## Ru(0001) at a terrace loading of 1.0 Cl/nm², etch step *RuCl + *Cl → RuCl2(g) (the Ru is an adatom, and takes Cl from the terrace), 1.01 nm² surface cell
r2SCAN+rVV10 results
r(Ru-Cl) at the TS, bond formed: 2.98 Å
Ru–Cl separation at the saddle point (shortest of 3 bonds broken in the reaction): 2.42 Å
length of the longest of 3 scissile Ru-Cl bonds in the transition-state geometry: 3.03 Å
lower bound on ν‡, the imaginary frequency at the saddle point: 95 cm-1